crystal, case, method, remark, surface energy per unit area [J/m2]
TiN, "(001) slab, 18.9 Å thick film", DFT (PBE), doubtful: it includes the strain energy of another functional's geometry, 1.32